Simulation summary

Formula  System  Method  Remark  Ir 4f7/2 XPS peak position on a Fermi-referenced binding-energy scale calibrated with one measured line [eV]  Ir 4f7/2 binding energy shift relative to the substrate peak [eV]  Initial-state Ir 4f7/2 chemical shift referenced to the substrate signal [eV]  Ir 4f7/2 XPS shift due to final-state effects, measured from the substrate's own peak [eV]
Ir(111)-(2×2) with 0.25 ML of O in fcc sites  surface Ir atom (bonded to 9 Ir, and to C of the adsorbate; 1.1 Å below the adsorbate-free surface's top heavy atom) beside intact adsorbed CF, areal coverage of 0.98 per square nanometer  r2SCAN ΔSCF on r2SCAN+rVV10 geometries  its lab check passed, but had no case like this; at best metastable, as a reacted form is lower; a bond of the surface opens  60.62  -0.19  -0.44  0.25